Computed values

| crystal | symmetry | theory | result |
|---|---|---|---|
| Zr2N2Se(10-10) slab | P63/mmc | r2SCAN | surface formation energy 1.08 J/m² |
| petedunnite (CaZnSi2O6) | C2/c | PBE0 | calculated band gap 6.90 eV |
| monoclinic cesium tin chloride | - | DD-r2SCANH with spin-orbit coupling | DD-r²SCANH Eg(min. direct) − Eg(fundamental) 0.00 eV |
| AgVTeO5 | P21/c | r2SCAN+U | total magnetic moment per atom 0.00 Bohr magnetons per atom |